Computed values

When NaCaBi2 in P4/mmm is calculated with r2SCAN meta-GGA, the bulk modulus B is 38 GPa. When PrCu3Ga2 in Cmmm is calculated with r2SCAN meta-GGA, the bulk modulus B is 108 GPa. When Y2IrGa3 in Cm is calculated with r2SCAN+rVV10, the bulk modulus B is 101 GPa. When D022 NbAl3 in I4/mmm is calculated with r2SCAN+rVV10, the bulk modulus B is 138 GPa.